Computed values

| compound | space group | system | method | remark | result |
|---|---|---|---|---|---|
| Ru2Si | Pnma, #62 | single-crystalline, (111) top surface, I ∥ [1-10], specularity parameter p = 0 at all surfaces | r2SCAN + a Boltzmann size-effect model | not checked against measurements; its bulk resistivity comes from a calculation that missed its lab check | thin-film resistivity at 295 K (5 nm thick) 59.1 μΩ cm; thin-film resistivity at 295 K (10 nm thick) 52.5 μΩ cm; thin-film resistivity at 295 K (20 nm thick) 49.0 μΩ cm |
| YNi2Ge2 | I4/mmm, #139 | single-crystalline, (001) top surface, I ∥ [100], specularity parameter p = 0 at all surfaces | r2SCAN + a Boltzmann size-effect model | not checked against measurements; its bulk resistivity comes from a calculation that missed its lab check | thin-film resistivity at 295 K (5 nm thick) 43.5 μΩ cm; thin-film resistivity at 295 K (10 nm thick) 36.8 μΩ cm; thin-film resistivity at 295 K (20 nm thick) 32.9 μΩ cm |
| osmium (Os) | P6_3/mmc, #194 | single-crystalline, (10-11) top surface, I ∥ [-12-10], specularity parameter p = 0 at all surfaces | r2SCAN + a Boltzmann size-effect model | - | thin-film resistivity at 295 K (5 nm thick) 13.6 μΩ cm; thin-film resistivity at 295 K (10 nm thick) 11.1 μΩ cm; thin-film resistivity at 295 K (20 nm thick) 9.72 μΩ cm |
| HfCo2Si2 | I4/mmm, #139 | single-crystalline, (100) top surface, I ∥ [010], specularity parameter p = 0 at all surfaces | r2SCAN + a Boltzmann size-effect model | not checked against measurements; its bulk resistivity comes from a calculation that missed its lab check | thin-film resistivity at 295 K (5 nm thick) 33.0 μΩ cm; thin-film resistivity at 295 K (10 nm thick) 25.5 μΩ cm; thin-film resistivity at 295 K (20 nm thick) 21.4 μΩ cm |
| fluorite-type platinum dialuminide | - | no grain boundaries, completely diffuse surface scattering, orientation average | PBEsol + a Boltzmann size-effect model | not checked against measurements; its bulk resistivity comes from a calculation that missed its lab check | thin-film resistivity at 295 K (5 nm thick) 14.3 μΩ cm; thin-film resistivity at 295 K (10 nm thick) 10.6 μΩ cm; thin-film resistivity at 295 K (20 nm thick) 8.55 μΩ cm; thin-film resistivity at 295 K (50 nm thick) 7.32 μΩ cm |
| C40 niobium disilicide | - | single-crystalline, (0001) top surface, I ∥ [11-20], specularity parameter p = 0 at all surfaces | r2SCAN + a Boltzmann size-effect model | not checked against measurements; its bulk resistivity comes from a calculation that missed its lab check | thin-film resistivity at 295 K (5 nm thick) 53.8 μΩ cm; thin-film resistivity at 295 K (10 nm thick) 46.9 μΩ cm; thin-film resistivity at 295 K (20 nm thick) 43.3 μΩ cm |
| CuBe | Pm-3m, #221 | (111)-oriented single crystal, current in the (111) plane at 90° to [10-1], completely diffuse boundary scattering at the surfaces | r2SCAN + a Boltzmann size-effect model | not checked against measurements; its bulk resistivity comes from a calculation that missed its lab check | thin-film resistivity at 295 K (5 nm thick) 10.9 μΩ cm; thin-film resistivity at 295 K (10 nm thick) 7.44 μΩ cm; thin-film resistivity at 295 K (20 nm thick) 5.57 μΩ cm |
| β1-trinickel silicide | - | (110)-oriented single crystal, current in the (110) plane at 90° to [001], completely diffuse boundary scattering at the surfaces | r2SCAN + a Boltzmann size-effect model | not checked against measurements; its bulk resistivity comes from a calculation that missed its lab check | thin-film resistivity at 295 K (5 nm thick) 70.2 μΩ cm; thin-film resistivity at 295 K (10 nm thick) 52.9 μΩ cm; thin-film resistivity at 295 K (20 nm thick) 43.8 μΩ cm |
| γ-TiCu | P4/nmm, #129 | (111)-oriented single crystal, current in the (111) plane at 90° to [1-10], completely diffuse boundary scattering at the surfaces | r2SCAN + a Boltzmann size-effect model | not checked against measurements; its bulk resistivity comes from a calculation that missed its lab check | thin-film resistivity at 295 K (5 nm thick) 40.5 μΩ cm; thin-film resistivity at 295 K (10 nm thick) 32.6 μΩ cm; thin-film resistivity at 295 K (20 nm thick) 28.5 μΩ cm |
| scandium monogermanide (ScGe) | Cmcm, #63 | single-crystalline, (010) top surface, I ∥ [001], specularity parameter p = 0 at all surfaces | r2SCAN + a Boltzmann size-effect model | not checked against measurements; its bulk resistivity comes from a calculation that missed its lab check | thin-film resistivity at 295 K (5 nm thick) 16.8 μΩ cm; thin-film resistivity at 295 K (10 nm thick) 13.9 μΩ cm; thin-film resistivity at 295 K (20 nm thick) 12.4 μΩ cm |
| V2GaC | P6_3/mmc, #194 | no grain boundaries, completely diffuse surface scattering, orientation average | PBEsol + a Boltzmann size-effect model | not checked against measurements; its bulk resistivity comes from a calculation that missed its lab check | thin-film resistivity at 295 K (5 nm thick) 33.1 μΩ cm; thin-film resistivity at 295 K (10 nm thick) 26.7 μΩ cm; thin-film resistivity at 295 K (20 nm thick) 23.4 μΩ cm; thin-film resistivity at 295 K (50 nm thick) 21.5 μΩ cm |
| CaCu5-type LaCu5 | P6/mmm | (10-11) top surface, current in that plane and perpendicular to [-12-10], single crystal with fully diffuse surfaces | r2SCAN + a Boltzmann size-effect model | not checked against measurements; its bulk resistivity comes from a calculation that missed its lab check; the phonons aren't converged | thin-film resistivity at 295 K (5 nm thick) 40.9 μΩ cm; thin-film resistivity at 295 K (10 nm thick) 32.6 μΩ cm; thin-film resistivity at 295 K (20 nm thick) 28.6 μΩ cm |
| D022 Al3Hf | - | single-crystalline D0_22 phase, (001) top surface, I ∥ [100], specularity parameter p = 0 at all surfaces | r2SCAN + a Boltzmann size-effect model | not checked against measurements; its bulk resistivity comes from a calculation that missed its lab check | thin-film resistivity at 295 K (5 nm thick) 20.7 μΩ cm; thin-film resistivity at 295 K (10 nm thick) 15.2 μΩ cm; thin-film resistivity at 295 K (20 nm thick) 12.2 μΩ cm |
| PdAl2 | Fm-3m, #225 | (111)-oriented single crystal, current in the (111) plane at 90° to [10-1], completely diffuse boundary scattering at the surfaces | r2SCAN + a Boltzmann size-effect model | not checked against measurements; its bulk resistivity comes from a calculation that missed its lab check | thin-film resistivity at 295 K (5 nm thick) 15.0 μΩ cm; thin-film resistivity at 295 K (10 nm thick) 10.5 μΩ cm; thin-film resistivity at 295 K (20 nm thick) 8.23 μΩ cm |
| Re3N | P-6m2, #187 | (11-20)-oriented single crystal, current in the (11-20) plane at 90° to [1-100], completely diffuse boundary scattering at the surfaces | r2SCAN + a Boltzmann size-effect model | not checked against measurements; its bulk resistivity comes from a calculation that missed its lab check | thin-film resistivity at 295 K (5 nm thick) 13.7 μΩ cm; thin-film resistivity at 295 K (10 nm thick) 12.2 μΩ cm; thin-film resistivity at 295 K (20 nm thick) 11.5 μΩ cm |
| aluminum diboride (AlB2) | P6/mmm, #191 | single-crystalline, (10-11) top surface, I ∥ [-12-10], specularity parameter p = 0 at all surfaces | r2SCAN + a Boltzmann size-effect model | not checked against measurements; its bulk resistivity comes from a calculation that missed its lab check | thin-film resistivity at 295 K (5 nm thick) 13.5 μΩ cm; thin-film resistivity at 295 K (10 nm thick) 9.32 μΩ cm; thin-film resistivity at 295 K (20 nm thick) 6.90 μΩ cm |
| ZrNi2Si2 | I4/mmm, #139 | no grain boundaries, completely diffuse surface scattering, orientation average | r2SCAN with spin–orbit coupling + a Boltzmann size-effect model | not checked against measurements; its bulk resistivity comes from a calculation that missed its lab check | thin-film resistivity at 295 K (5 nm thick) 23.7 μΩ cm; thin-film resistivity at 295 K (10 nm thick) 18.6 μΩ cm; thin-film resistivity at 295 K (20 nm thick) 15.9 μΩ cm; thin-film resistivity at 295 K (50 nm thick) 14.4 μΩ cm |
| MgAg2In | Fm-3m, #225 | (001)-oriented single crystal, current in the (001) plane at 90° to [110], completely diffuse boundary scattering at the surfaces | r2SCAN + a Boltzmann size-effect model | not checked against measurements; its bulk resistivity comes from a calculation that missed its lab check; the lattice has imaginary phonons at 295 K in one or more functionals | thin-film resistivity at 295 K (5 nm thick) 18.0 μΩ cm; thin-film resistivity at 295 K (10 nm thick) 12.8 μΩ cm; thin-film resistivity at 295 K (20 nm thick) 9.67 μΩ cm |
| NbPd2 | Immm | (011) top surface, current along [100], single crystal with fully diffuse surfaces | r2SCAN + a Boltzmann size-effect model | not checked against measurements; its bulk resistivity comes from a calculation that missed its lab check | thin-film resistivity at 295 K (5 nm thick) 15.4 μΩ cm; thin-film resistivity at 295 K (10 nm thick) 12.4 μΩ cm; thin-film resistivity at 295 K (20 nm thick) 10.9 μΩ cm |
| Pt2Mo-type VNi2 | Immm | (110) top surface, current in that plane and perpendicular to [1-10], single crystal with fully diffuse surfaces | r2SCAN + a Boltzmann size-effect model | not checked against measurements; its bulk resistivity comes from a calculation that missed its lab check | thin-film resistivity at 295 K (5 nm thick) 71.2 μΩ cm; thin-film resistivity at 295 K (10 nm thick) 57.3 μΩ cm; thin-film resistivity at 295 K (20 nm thick) 49.9 μΩ cm |
| CaAg2Ge2 | I4/mmm, #139 | single-crystalline, (101) top surface, I ∥ [010], specularity parameter p = 0 at all surfaces | r2SCAN + a Boltzmann size-effect model | not checked against measurements; its bulk resistivity comes from a calculation that missed its lab check | thin-film resistivity at 295 K (5 nm thick) 31.0 μΩ cm; thin-film resistivity at 295 K (10 nm thick) 22.4 μΩ cm; thin-film resistivity at 295 K (20 nm thick) 17.8 μΩ cm |
| fcc copper | - | (001)-oriented single crystal, current in the (001) plane at 90° to [110], completely diffuse boundary scattering at the surfaces | r2SCAN + a Boltzmann size-effect model | - | thin-film resistivity at 295 K (5 nm thick) 5.06 μΩ cm; thin-film resistivity at 295 K (10 nm thick) 3.75 μΩ cm; thin-film resistivity at 295 K (20 nm thick) 2.88 μΩ cm |
| LiIrIn2 | Fm-3m, #225 | (001)-oriented single crystal, current in the (001) plane at 90° to [110], completely diffuse boundary scattering at the surfaces | r2SCAN + a Boltzmann size-effect model | not checked against measurements; its bulk resistivity comes from a calculation that missed its lab check | thin-film resistivity at 295 K (5 nm thick) 19.5 μΩ cm; thin-film resistivity at 295 K (10 nm thick) 14.6 μΩ cm; thin-film resistivity at 295 K (20 nm thick) 11.7 μΩ cm |
| Au2Be | I4/mmm, #139 | single-crystalline, (111) top surface, I ∥ [1-10], specularity parameter p = 0 at all surfaces | r2SCAN + a Boltzmann size-effect model | not checked against measurements; its bulk resistivity comes from a calculation that missed its lab check | thin-film resistivity at 295 K (5 nm thick) 16.6 μΩ cm; thin-film resistivity at 295 K (10 nm thick) 12.4 μΩ cm; thin-film resistivity at 295 K (20 nm thick) 10.2 μΩ cm |
| Os2Al3 | I4/mmm, #139 | (110)-oriented single crystal, current in the (110) plane at 90° to [1-10], completely diffuse boundary scattering at the surfaces | r2SCAN + a Boltzmann size-effect model | not checked against measurements; its bulk resistivity comes from a calculation that missed its lab check | thin-film resistivity at 295 K (5 nm thick) 84.3 μΩ cm; thin-film resistivity at 295 K (10 nm thick) 63.4 μΩ cm; thin-film resistivity at 295 K (20 nm thick) 52.1 μΩ cm |
| bcc tungsten | - | single-crystalline, (001) top surface, I ∥ [100], specularity parameter p = 0 at all surfaces | r2SCAN + a Boltzmann size-effect model | - | thin-film resistivity at 295 K (5 nm thick) 15.5 μΩ cm; thin-film resistivity at 295 K (10 nm thick) 10.7 μΩ cm; thin-film resistivity at 295 K (20 nm thick) 7.85 μΩ cm |
| bcc vanadium | - | single-crystalline, (110) top surface, I ∥ [1-11], specularity parameter p = 0 at all surfaces | r2SCAN + a Boltzmann size-effect model | the mean free path is too short for Boltzmann transport to be reliable | thin-film resistivity at 295 K (5 nm thick) 32.4 μΩ cm; thin-film resistivity at 295 K (10 nm thick) 30.9 μΩ cm; thin-film resistivity at 295 K (20 nm thick) 30.2 μΩ cm |
| copper disulfide (CuS2) | Pnnm, #58 | single-crystalline, (010) top surface, I ∥ [001], specularity parameter p = 0 at all surfaces | r2SCAN + a Boltzmann size-effect model | not checked against measurements; its bulk resistivity comes from a calculation that missed its lab check | thin-film resistivity at 295 K (5 nm thick) 30.7 μΩ cm; thin-film resistivity at 295 K (10 nm thick) 27.6 μΩ cm; thin-film resistivity at 295 K (20 nm thick) 25.8 μΩ cm |
| Al8Mo3 | C2/m, #12 | no grain boundaries, completely diffuse surface scattering, orientation average | r2SCAN with spin–orbit coupling + a Boltzmann size-effect model | not checked against measurements; its bulk resistivity comes from a calculation that missed its lab check; it has a gap in HSE06, so may be no metal | thin-film resistivity at 295 K (5 nm thick) 786 μΩ cm; thin-film resistivity at 295 K (10 nm thick) 549 μΩ cm; thin-film resistivity at 295 K (20 nm thick) 409 μΩ cm; thin-film resistivity at 295 K (50 nm thick) 309 μΩ cm |
| D019 Ni3Sn | - | (11-20)-oriented single crystal, current in the (11-20) plane at 90° to [0001], completely diffuse boundary scattering at the surfaces | r2SCAN + a Boltzmann size-effect model | not checked against measurements; its bulk resistivity comes from a calculation that missed its lab check | thin-film resistivity at 295 K (5 nm thick) 37.4 μΩ cm; thin-film resistivity at 295 K (10 nm thick) 27.2 μΩ cm; thin-film resistivity at 295 K (20 nm thick) 21.9 μΩ cm |
| Cu3Sn | P6_3/mmc, #194 | no grain boundaries, completely diffuse surface scattering, orientation average | r2SCAN with spin–orbit coupling + a Boltzmann size-effect model | not checked against measurements; its bulk resistivity comes from a calculation that missed its lab check | thin-film resistivity at 295 K (5 nm thick) 16.6 μΩ cm; thin-film resistivity at 295 K (10 nm thick) 12.1 μΩ cm; thin-film resistivity at 295 K (20 nm thick) 9.71 μΩ cm; thin-film resistivity at 295 K (50 nm thick) 8.22 μΩ cm |
| Al3Ni | Pnma, #62 | no grain boundaries, completely diffuse surface scattering, orientation average | r2SCAN + a Boltzmann size-effect model | not checked against measurements; its bulk resistivity comes from a calculation that missed its lab check | thin-film resistivity at 295 K (5 nm thick) 29.2 μΩ cm; thin-film resistivity at 295 K (10 nm thick) 21.8 μΩ cm; thin-film resistivity at 295 K (20 nm thick) 17.7 μΩ cm; thin-film resistivity at 295 K (50 nm thick) 15.2 μΩ cm |